Simulation summary

Formula, Symmetry, System, Functional, Remark, Result, experimental value
trigonal CCl2Nb2Sn, P-3m1, "wavelength: 633, thickness: 10", "PBEsol, for the best-conducting or the mean polarisation", -, lowest plasmon energy for the most conductive or the average polarisation 9.88 eV, -
rhombohedral Ag2Br4I3, R-3m, -, vdW-DF3-opt2, -, average volume per atom 33 Å³ per atom, -
triclinic B2LiNa5P4, P-1, -, r2SCAN+rVV10, -, D_calc 1.73 g/cm3; energy relative to the most stable decomposition products 58 meV atom⁻¹; E_coh 3.30 eV/atom, -
orthorhombic AsCuO6W, Pnma, -, "r2SCAN with independent particles and HSE06's gap, at long wavelengths", -, Δn(ω→0) in the IPA 0.351; zero-frequency IPA refractive index n(0) 2.10, -
hexagonal CMgTi2, P63/mmc, -, PBEsol, -, phonon-limited temperature coefficient of resistivity α (300 K) 0.42 % per K, -
triclinic CCdO6Re, P-1, -, r2SCAN, -, D_calc 4.62 g/cm3; energy relative to the most stable decomposition products 101 meV atom⁻¹; E_coh 5.22 eV/atom, -
orthorhombic Cu2MgSe4Si, Pmn21, -, r2SCAN, -, D_calc 4.68 g/cm3; energy relative to the most stable decomposition products 11 meV atom⁻¹; E_coh 3.68 eV/atom, "density 4.676 g/cm³ (orthorhombic, single crystal, calculated from X-ray cell)"
tetragonal Au8Y, I4/mmm, -, "r2SCAN, for the best-conducting or the mean polarisation", -, lowest plasmon energy for the most conductive or the average polarisation 10.83 eV, -
cubic AlCoSb, F-43m, -, PBEsol, -, E_form -0.3 eV/atom, -
trigonal MoSSe, P3m1, -, vdW-DF3-opt2, -, D_calc 6.10 g/cm3; energy relative to the most stable decomposition products 245 meV atom⁻¹; density of states at the Fermi level 0.36 per eV per atom, -
tetragonal As2Mg2Sr, I4/mmm, -, r2SCAN, -, E_form -1.0 eV/atom, -
half-Heusler HfIrSb, F-43m, -, r2SCAN+rVV10, without LO-TO splitting, maximum zone-center phonon frequency (no LO-TO splitting) 179 1/cm, -
monoclinic Ag2Cl9Cs3Ge2, Cm, -, r2SCAN, -, E_form -1.4 eV/atom, -
tetragonal F6KSb, P42/mcm, -, the Bethe-Salpeter equation (on r2SCAN's bands), -, "first bright exciton's total oscillator strength 0.15 per nm³; singlet–triplet energy gap ΔE_ST 363.5 meV; oscillator strength f of the lowest-energy bright exciton, maximized over light polarization 0.4 per nm³; S_1 exciton binding energy (BSE) 3.267 eV; splitting between the lowest singlet and the lowest bright exciton 493 meV", -
cubic GaMgPt, F-43m, -, "the learned potential PET-MAD, at its own relaxed structure and not DFT's", -, MLIP-relaxed volume 18.66 Å³ per atom; MLIP formation energy (MLIP-relaxed structures) -0.689 eV/atom; MLIP energy above competing phases (MLIP-relaxed structures) 100 meV atom⁻¹, -
tetragonal BaPb4Se5, I4/m, -, r2SCAN+rVV10, -, electron band mass 0.28 m₀, -